Crystal  Case  Theory  Remark  Result
freestanding (111)-oriented cubic Fm-3m HfO2 thin film with a thickness of 5 cation layers  both faces clean, not allowed to lower its symmetry  one-shot HSE06 on r2SCAN+rVV10 orbitals and geometries  not checked against measurements; keeps its phase only while its symmetry is held; the k-mesh can miss a band edge  ionization energy averaged over both surfaces 7.94 eV; EA (average of both surfaces) 2.27 eV; calculated bandgap (counting any surface states) 5.7 eV
free-standing ZrO2 slab (parent phase: monoclinic P21/c, orientation: (111), cation layers: 5)  1 O adsorbed as peroxide per 49 Å² cell on each surface  one-shot HSE06 on r2SCAN+rVV10 orbitals and geometries  this method missed its lab check; the k-mesh can miss a band edge  bulk-referenced ionization potential (average of the two surfaces) 8.18 eV
free-standing Hf0.5Zr0.5O2 slab (parent phase: monoclinic P21/c, orientation: (010), cation layers: 6)  alternating Hf/Zr layers, 2 substitution(s) of 2 F for one O per 27 Å² cell on each side  one-shot HSE06 on r2SCAN+rVV10 orbitals and geometries  this method missed its lab check; the k-mesh can miss a band edge  bulk-referenced ionization potential (average of the two surfaces) 9.79 eV